{"formula": "CsRb2Mo3F12", "sg": "R-3m", "xc": "r2SCAN+U shifted to the HSE06 gap", "refractive index at long wavelengths": 1.53, "electronic permittivity": 2.34, "refractive index at 589 nm": 1.54, "birefringence at long wavelengths": 0.039, "birefringence at 589 nm": 0.039, "Abbe number": 51}